Within HSE06, a single H2O inserted as an intact molecule or an OH pair into an a-InGaZnO4 model cooled at 3 K/ps (at a site beside a void where it rests at charge 0 as two hydroxyls, with O bonded to Ga at 1.90 Å, In at 2.29 Å, and O bonded to Ga at 1.99 Å, Ga at 2.05 Å, Zn at 2.21 Å) (remark: a learned potential made the glass; not checked against measurements, and a related check on crystals missed; one site in one model) is found to have an energy as two hydroxyls less that as the whole molecule of -0.43 eV.